DFT results

With r2SCAN+rVV10, we obtain for the band of the Si-O stretch of OH bonded to Si (mixed with the motion of the slab's own bonds; bend of OH bonded to Si; the higher in wavenumber of 2 such; one mode per cell) at the reacting site after the step O-H* + O-SiH3* → (O)2SiH2* + H2 (earlier: SiH3(NiPr2) binds at O-H and loses NiPr2 as HNiPr2) on amorphous SiO2 with 4.1 OH per nm² (1.5 nm² cell) (remark: not checked against measurements; one small patch, and a learned potential made the glass; the product may have lower forms) an I$_{IR}$ per cell (E ⊥ surface) of 0.3 km/mol.

Calculations on the band of the Si-O stretch of O bonded to Mo and Si (mixed with the Mo-O stretch of O bonded to Mo and Si; one mode per cell) at the reacting site after the step MoO2Cl2 → MoO2Cl* + Cl* on bare p(2x2) Si(100) slab with buckled Si–Si dimers (1.2 nm² per periodic cell) with r2SCAN+rVV10 (remark: not checked against measurements; this method's intensities are noisy on Si and Ge, and weak ones by twofold or more; the product may have lower forms) yield an I$_{IR}$ per cell (E ⊥ surface) of 24 km/mol.